{"formula": "baddeleyite-type TaNO (001)", "case": "10.1 Å thick film", "xc": "HSEsol", "conduction band minimum below the vacuum level [eV]": 4.90}
{"formula": "HgCdSe2 (11-20)", "sg": "P3m1", "case": "8.7 Å thick film", "xc": "DFT (PBE)", "conduction band minimum below the vacuum level [eV]": 4.28}
{"formula": "InAlSbBi (11-20)", "sg": "R3m", "case": "4.6 Å thick film", "xc": "DFT (PBE)", "conduction band minimum below the vacuum level [eV]": 3.73}
{"formula": "BaHfSbBi", "sg": "R3m", "case": "(11-20) surface, 8.8 Å film", "xc": "DFT (PBE)", "conduction band minimum below the vacuum level [eV]": 3.39}
{"formula": "AgLiTe (110)", "sg": "F-43m", "case": "4.6 Å thick film", "xc": "DFT (PBEsol)", "conduction band minimum below the vacuum level [eV]": 2.95}
{"formula": "hexagonal ZnSe (11-20)", "case": "6.1 Å thick film", "xc": "DFT-LDA", "conduction band minimum below the vacuum level [eV]": 3.61, "experiment": "ZnSe (cubic, F-43m): electron affinity 4.09 eV"}
{"formula": "SnZrS4 (110)", "sg": "Imma", "case": "7.6 Å thick film", "xc": "DFT (PBEsol)", "conduction band minimum below the vacuum level [eV]": 5.08}
{"formula": "ScInO3", "sg": "R-3", "case": "(0001) surface, 14.3 Å film", "xc": "r2SCAN meta-GGA", "conduction band minimum below the vacuum level [eV]": 2.90}